PBE run on ordered Ge1.5Si1.5N4 (space group R3), oxygen on the nitrogen site (O_N) (next to 3 Ge), 1/16 substitution (remark: doubtful) finished: net spin magnetization integrated over the cell = 0.407 μ_B, max. atomic spin moment m_s = 0.026 μ_B
SevenNet-l3i5 (machine-learned potential) run on Hf2CN(100) slab (space group C2/m), t_film = 9.7 Å finished: γ_surf = 2.71 J m⁻²
MACE-MPA-0 (machine-learned potential) run on Sr2Sb2BiP (space group Imma) (remark: doubtful: the cell and its end members may not have kept one structure) finished: E_mix (ref. SrSbP and SrSbBi, both P4/nmm) = 32.01 meV atom⁻¹
LDA run on rocksalt TiN, phosphorus on the nitrogen site (P_N), 1/16 substitution (remark: doubtful: it includes the strain energy of another functional's geometry) finished: ΔE_sub = 4.90 eV
PBE run on L12 Cu3Pt(111) slab, t_film = 8.5 Å finished: DOS near E_F (about ±0.2 eV) = 0.352 states/eV per atom
PBE run on B2 NiAl(110) slab (space group Pm-3m), t_film = 8.2 Å finished: DOS near E_F (about ±0.2 eV) = 0.538 states/eV per atom
MACE-MPA-0 (machine-learned potential) run on In4AlP4Sb(100) slab (space group I-4), t_film = 14.0 Å finished: γ_surf = 0.72 J m⁻²
PBEsol run on Ni2AgSn (space group R-3m), (111) biaxial strain, ε_∥ = +1.6% finished: DOS near E_F (about ±0.4 eV) = 0.622 states/eV per atom
PW91 run on α-NaFeO2-type SrHfN2 (space group R-3m), (11-20) surface, 4.9 Å film finished: calculated VBM–CBM gap = 0.18 eV
PET-OMat-S (machine-learned potential) run on NbW2Mo2(010) slab (space group Fmm2), t_film = 4.5 Å finished: γ_surf = 2.73 J m⁻²
PBE+D3 run on Te2GeO6(010) slab (space group P2_1/c), t_film = 6.9 Å finished: conduction band minimum below the vacuum level = 3.74 eV
LDA run on Ge5Si2C (space group P3m1) (remark: doubtful: it includes the strain energy of another functional's geometry) finished: enthalpy of formation = 0.36 eV atom⁻¹
PBE+D3(BJ) run on corundum-type In2O3(0001) slab (space group R-3c), t_film = 9.7 Å (remark: doubtful: it includes the strain energy of another functional's geometry) finished: γ_surf = 1.42 J m⁻²
r²SCAN run on ordered Sc0.75In0.25N (space group I4/mmm) finished: a = 4.537 Å, unit cell dimension c = 9.101 Å
HSE06@PBE run on α-Ga2O3(0001) slab, t_film = 9.0 Å finished: conduction band minimum below the vacuum level = 3.65 eV [experimental value: Ga2O3 (C2/m): electron affinity = 4 eV (approximate)]
PET-OMat-S (machine-learned potential) run on Ta2TiC3 (space group P-3m1) finished: enthalpy of formation = -0.76 eV atom⁻¹
WC run on Bi3SbSe4Te2, nanosheet (remark: doubtful: it includes the strain energy of another functional's geometry) finished: E_mix (reference: Bi2Se2Te and Sb2Se2Te sheets of the same type) = 0.916 meV atom⁻¹
PBE run on NiB (space group Cmcm), (001) surface, 10.4 Å film finished: DOS near E_F (about ±0.2 eV) = 0.288 states/eV per atom
LDA run on Pb2GeSi9C12 (space group P3m1) (remark: doubtful: it includes the strain energy of another functional's geometry) finished: enthalpy of formation = 0.17 eV atom⁻¹
PBE0@PBE run on InAlO3(10-10) slab (space group P6_3/mmc), t_film = 5.6 Å finished: valence band maximum below the vacuum level = 7.66 eV
PBEsol+D3(BJ) run on Au2Ag (space group P-3m1), (0001) surface, 21.1 Å film finished: γ_surf = 1.64 J m⁻²
PBE run on SnSiO4 (space group I41/amd), (110) surface, 9.3 Å film finished: valence band maximum below the vacuum level = 7.88 eV
MACE-MPA-0 (machine-learned potential) run on ZrWC2 (space group P-6m2) finished: enthalpy of formation = -0.44 eV atom⁻¹
PBE run on CuAg3Cl4 (space group P-43m) finished: calculated VBM–CBM gap = 0.48 eV